AuNiSn4 (I-4m2) by SevenNet-l3i5 (machine-learned potential) → lowest optical phonon at the zone centre (negative if imaginary) -49.10 cm⁻¹
MnFe3 (Pmma), +1.5% uniaxial strain along [100] by DFT-PBEsol → longest distance from Mn to its first shell of neighbours 2.804 Å, mean transverse strain -0.425 %
Hf3Cu2AgS8 (R-3m) by DFT-r2SCAN → volume 20.1 Å³/atom
MnAl4 (I4/m) by HSE12s → theoretical band gap 0.00 eV
Sn6S2SeTe3 (C2/m) by PET-MAD-S 1.6 (machine-learned potential) (remark: without LO-TO splitting) → highest zone-center phonon frequency 139 cm-1
Sc2MnCuC (P4/mmm) by HSE03 (remark: not the ground state) → density of states within about 0.2 eV of the Fermi level 0.327 states/eV per atom, spin polarisation near the Fermi level 23.37 %, largest spin moment on one atom 3.129 μB
KHgSe (C2/m) by MACE-MPA-0 (machine-learned potential) → bulk modulus 23 GPa
BaLaFeAsO6 (Cm) by DFT-PBEsol → formation energy -2.23 eV/atom
Ca2Sc3S6 (C2/m) by DFT-r2SCAN → formation energy -2.33 eV/atom
FePt4PdAs (P4/mmm) by DFT-PBEsol (remark: doubtful) → magnetocrystalline anisotropy (positive for an easy axis) -0.302 meV/atom
Pt2AuAl (P4/mmm) by DFT-HSE06 (remark: doubtful) → mean Fermi velocity 13.45 10⁵ m/s
K2CuC2O6 (Fdd2), at 3 GPa by PBEsol+DMFT → theoretical band gap 3.49 eV
USiS (P4/nmm), +0.8% equibiaxial strain in (001) by DFT-PBEsol → strain normal to the (001) plane -0.324 %
Sr3Si2O7 (I4/mmm) by DFT-r2SCAN → density 5.369 g/cm³, mean distance to the nearest neighbour 2.008 Å, lattice constant a 3.690 Å, lattice constant c 19.58 Å, mean distance from the Si site to its 6 nearest neighbours 1.834 Å
BaGa4O7 (Pmn21) by DFT-r2SCAN → mean electron effective mass 0.35 m_e
Mg2Al2S2Se3 (P-3m1) by PBEsol+D3 (remark: doubtful: it includes the strain energy of another functional's geometry) → formation energy -1.17 eV/atom